hybrid DFT (HSE06) predicts that ruthenium replacing gallium (Ru_Ga) in ordered Ga₀.₇₅Al₀.₂₅P (P4̄3m, No. 215) (an ordered alloy) has a nearest-neighbor Ru-P distance (charge state -2) of 2.33 Å and an off-center distance of the Ru dopant, charge state -2 of 0.01 Å. BEEF-vdW on rev-vdW-DF2 geometries predicts that an ordered monolayer of the aminosilane C14H16F17NSi (O-H* + R-SiMe2(NMe2) → O-SiMe2R* + HNMe2, R = 1H,1H,2H,2H-perfluorodecyl) on hydroxylated α-Al₂O₃(11̄02) with 4.1 μ1-OH and 4.1 bridging OH per nm² (2.74 molecules per nm², 2 per cell) (remark: not checked against measurements) has a monolayer formation energy per molecule from the uncoated substrate and the vapor (negative values favorable) of -1.43 eV. ωB97M-V//r²SCAN+rVV10 gives the reaction O-H* + TiCl4 → O-TiCl3* + HCl (first ligand exchange) on hydroxylated hexagonal La2O3(0001), with 10.0 OH per nm² (1.20 nm² cell) (remark: r2SCAN+rVV10 missed its lab check on barriers; the products lie above the transition state; the saddle covers only part of the step) a transition-state energy relative to the separated reactants of -2.77 eV. DFT (r2SCAN) gives a Ga atom (bonded to 5 O; to 4 O without the defect; 3.24 Å from the defect) at an O vacancy (charge +2; the missing O was bonded to 3 Ga; nearest metals Ga at 1.9 Å, Ga at 2.2 Å, Ga at 2.9 Å, Ga at 3.0 Å and Ga at 3.2 Å) in a-Ga₂O₃ (remark: not checked against measurements; a learned potential made the glass; includes a lasting rearrangement of the glass; without the cell's charged background, about 0.2 eV higher per unit of positive charge; with the core hole its sign may differ) an initial-state Ga 1s core-level binding energy shift relative to the Ga average in the defect-free film of -0.24 eV and an initial-state contribution to the Ga 1s binding energy shift, referenced to the same atom with no defect present of -0.25 eV. HISS gives interstitial H in amorphous In-Ga oxide (In:Ga = 3:1) (180-atom sample no. 4, Fermi level at the conduction band minimum, against ½H2) (remark: a learned potential made the glass; not checked against measurements; includes a lasting rearrangement of the glass) a lowest formation energy over all sites for a hydroxyl next to two trapped electrons at charge -1 of 0.23 eV. HSE06+D3(BJ)//r²SCAN+rVV10 gives Co2 cluster adsorbed on clean InP(110) (lowest form found, including any reaction with the surface) (remark: the same calculation in r2SCAN+rVV10 missed its lab check; an atom lies within the surface; it reacts with the surface, and a lower structure may well be missing) a cluster binding energy per atom vs. separated adatoms on the surface (positive = bound) of -0.16 eV. rev-vdW-DF2 gives H transfer from H₂O₂* to dmap*, giving Hdmap* and OOH*, on Ni(111) (Hdmap: 1-dimethylamino-2-propanol, dmap: 1-dimethylamino-2-propoxide) (remark: this method missed its lab check; close to its periodic image, so may depend on the cell's size; no saddle was found on the path; a reactant or product has no intact minimum; further bonds break past the saddle) an E_max(proposed path) − ΣE(separately adsorbed reactants) of 0.24 eV. DFT (r2SCAN) predicts that an extra Nb atom in amorphous Ru50Zr50 (relaxed from the largest voids, mean over sites) (remark: a learned potential made the glass) has a Bader charge of Nb at rest of 0.46 e, a Bader volume of Nb at rest of 17.8 Å3, a magnetic moment on Nb at its relaxed site of 0 Bohr magnetons and a shortest interatomic distance from Nb after relaxation of 2.48 Å. PBEsol ΔSCF on r²SCAN+rVV10 geometries predicts that a surface O atom (bonded to H and Si, and to Ga of the adsorbate; 0.1 Å below the adsorbate-free surface's top heavy atom) beside the adsorbed product of the step O-H* + GaMe3 → O-GaMe2* + CH4 on (2×1)-reconstructed Si(100) surface with one Si–OH and one Si–H per dimer, all Si–OH on the same side of the row (coverage 0.85 per nm²) (remark: its lab check passed, but had no case like this; the surface is metastable, as it has a lower form; the product may have lower forms) has an E_B(O 1s) (adsorbate-free surface E_vac = 0, calibrated to one experimental line) of 537.33 eV. a collision-limit estimate on r²SCAN-D4//PBE0-D3(BJ) predicts that the gas-phase reaction InMe2(GeH3) → InMe2 + GeH3 (remark: not checked against measurements) has a log10 of an upper bound on the high-pressure rate constant in s⁻¹ at 200 °C of -8.8, a log10 of an upper bound on the high-pressure rate constant in s⁻¹ at 300 °C of -4.2 and a log10 of an upper bound on the high-pressure rate constant in s⁻¹ at 400 °C of -1.0. DFT (r2SCAN) predicts that a Ga atom (bonded to 4 O; 2.79 Å from the defect) at interstitial H (charge -1; as H on metal; nearest metals Ga at 1.6 Å, Ga at 2.3 Å, Ga at 2.8 Å, Ga at 2.9 Å and Zn at 3.0 Å) in amorphous gallium zinc oxide with an atomic Ga:Zn ratio of 5:1 (remark: not checked against measurements; a learned potential made the glass; usually not the lowest form at this charge; without the cell's charged background, about 0.2 eV higher per unit of positive charge; with the core hole its sign may differ) has an initial-state Ga 1s core-level binding energy shift relative to the Ga average in the defect-free film of 0.01 eV and an initial-state contribution to the Ga 1s binding energy shift, referenced to the same atom with no defect present of -0.05 eV. DFT (r2SCAN) gives BAs (F-43m) at a substitutional S doping level of 5.7×10²⁰ cm⁻³ (As-site dopant fraction x = 1.56%) (periodic array of neutral dopants, at the undoped r2SCAN lattice, no spin-orbit coupling) (remark: not checked against measurements) an impurity scattering potential for electrons (rms matrix element times cell volume) at q = 0.66 Å⁻¹ and 0.01 eV from the conduction band edge of 17 eV Å³. harmonic transition-state theory on RPBE//rev-vdW-DF2 gives the reaction CH3CH2OH* → CH3CHOH* + H* on Ru(0001) precovered with 3.1 Me-amd per nm² (1.59 nm² cell, Me-amd: N,N'-dimethylacetamidinate) a lg(k_rev/s⁻¹) at 300 °C, site-normalised, unit coverages of 9.1 and a log10 of the unblocked reaction probability per gas-surface encounter at 300 °C (no blocking by the layer) of -24.7. hybrid DFT (HSE06) gives the niobium–oxygen complex (Nb_Zr–Oᵢ) in monoclinic ZrO₂ (P2₁/c, No. 14) (charge -2, spin 1/2, about C1 symmetry, nucleus: O with 3 Zr at 2.15 to 2.25 Å and 1 Nb at 2.33 Å, 2.33 Å from the atom with the most spin) a smallest-magnitude principal value of the ¹⁷O hyperfine tensor of 0.56 MHz, a principal component of A(¹⁷O) with the second-largest magnitude of 1.27 MHz, a ¹⁷O HFC principal value A_ii (greatest in magnitude) of -5.23 MHz and a core-polarisation term of the isotropic ¹⁷O HFCC of 0.63 MHz. optB88-vdW//rev-vdW-DF2 gives ScI₃* dissociation to ScI₂* and I* on the Al/Sc-terminated Al₃Sc(111) surface at a preadsorbed CH₃CH(CH₂)CH₃ coverage of 3.4 nm⁻² (1.16 nm² cell) (remark: the same calculation in rev-vdW-DF2 missed its lab check on clean surfaces' barriers; the barrier may be too high, as the path starts above the reactants' lowest state; the saddle has no imaginary mode on a rigid slab; the layer rearranges into a higher form than its reference, and a lower one may exist; any barrier to entering the layer is left out) a transition-state energy referenced to the vapour-phase reactant of -0.83 eV. DFT (r2SCAN) predicts that one impact of a neutral 50 eV Ar atom on bare p(2×2)-reconstructed Si₀.₅Ge₀.₅(100) surface with buckled dimers (incident at 55° from the normal, on a line that passes 1.65 Å from Ge at the top and 1.99 Å from Ge 1.5 Å below the top, slab at 0 K) (remark: not checked against measurements; not converged with the k-mesh; one trajectory, not a mean) has an E_final − E_initial (relaxed slab + outgoing species at rest vs. untouched slab + free projectile) of 2.85 eV. DFT (r2SCAN) gives an O atom (bonded to 4 In at 2.13 to 2.34 Å) in amorphous indium zinc oxide with an atomic In:Zn ratio of 1:1 (defect-free, quenched sample 6) (remark: such values missed their lab check; a learned potential made the glass) a ¹⁷O quadrupole coupling C_Q (eQV_zz/h) of -2.86 MHz and an electric-field-gradient (EFG) asymmetry η of 0.18. r²SCAN+rVV10 on rescaled r²SCAN geometries gives interstitial P in Pd (Fm-3m) (most stable site, P next to 6 Pd, P taken from PH3 with release of H2) (remark: not checked against measurements; run without spin, though r2SCAN would give the crystal moments) a solution energy without ZPE correction of -1.35 eV and a ZPE-corrected solution energy (ZPE from r2SCAN) of -1.51 eV. rev-vdW-DF2 on r²SCAN+rVV10 geometries predicts that the reaction Hf-N + HCl → Hf-Cl + H-N of one molecule with one Hf-N bond in Hf₂Si₂O₅N₂ (amorphous) (at one 2.12 Å bond picked for a low transition state, with the attacked Hf bonded to 3 O and 2 N, and the leaving N to 1 Si and 2 Hf at angles of 99° and 135° to the bond) (remark: not checked against measurements; a learned potential made the glass; the search is unsure in glasses with a metal) has a ΔE(free molecule + empty glass → pre-reaction complex) of 0.39 eV. PBEsol on rescaled r²SCAN geometries gives a freestanding 0.83-nm-thick (110)-oriented thin film of PtAl₂ (Fm3̄m, No. 225) (4 atomic layers) a Fermi-level DOS per atom of 0.424 states/(eV atom). HSE06-D3(BJ)//r²SCAN+rVV10 predicts that the reaction Zr* + 4 F* + SiH4(g) → ZrHF3(g) + SiH3F(g) at the added Zr atom (originally bonded to 6 F) on β-ZrF4(100) with one added ZrF4 unit (1.54 nm² cell) (remark: r2SCAN+rVV10 missed its lab check on which materials etch) has a total reaction energy per atom removed of 2.70 eV. r²SCAN ΔSCF on HSE06 geometries gives an N atom (bonded to 4 Ga at 1.93 to 1.97 Å; 3.9 Å from the defect's centre; 1.4 Å into the GaN from the interface at the Ga face (0001) of GaN) at an O vacancy with added 2 F (charge 0; 0.9 Å into the amorphous SiO2 from the interface at the Ga face (0001) of GaN) in a stack of SiO₂/GaN (polar faces) (remark: atoms' shifts narrowly missed their lab check; one small model of the interface) a N 1s binding energy shift referenced to the average in the interior of defect-free GaN of -0.13 eV. PBE0-D3(BJ)/SMD//B3LYP-D4 with no outer waters predicts that the formation of [Sn(C₃H₄N₂)₂(H₂O)₃]²⁺ from [Sn(C₃H₄N₂)(H₂O)₃]²⁺ and C₃H₄N₂ in water (ligand, in any protonation state: pyrazole) (remark: the same calculation in ωB97M-V/SMD missed its lab check; the method's mean absolute error on like measurements is 10.0 log units) has a base-10 logarithm of the binding constant K at 25 °C of 0.5. DFT-PBEsol gives Nb_5 cluster on the clean Ta-terminated θ-TaN(0001) surface (lowest heaped or upright form) a r_min(Nb-Nb) within the cluster of 2.41 Å, a nearest-neighbor distance to a surface Ta atom of 2.67 Å, a Σq_Bader over the cluster atoms of 0.03 e, a total Hirshfeld spin moment of the cluster of 0.0 Bohr magnetons and a cluster adhesion energy referenced to the unrelaxed gas-phase cluster in its supported shape (positive means bound) of 16.73 eV.